Simulation summary

With HSE06, we obtain for Sc2PSe [#59] a B0 of 95 GPa. With PBEsol, we obtain for Hf3Ta2C3N2 [#139] a B0 of 295 GPa.